Computed values

glassy MgSiO₃, reaction Si-O + NH3 → Si-NH2 + H-O of one molecule with one Si-O bond, single typical site, bond length 1.63 Å, target Si coordination: 4 O, leaving O coordination: 2 Si, bond angle at O: 125°, evaluated for the reaction product by r2SCAN+rVV10 (remark: a learned potential made the glass; other bonds change too) → distance from the attacked Si to the leaving O 3.37 Å, distance from the attacked Si to the molecule's N 1.77 Å, distance from the molecule's N to the transferred H 2.54 Å, distance from the leaving O to the transferred H 0.97 Å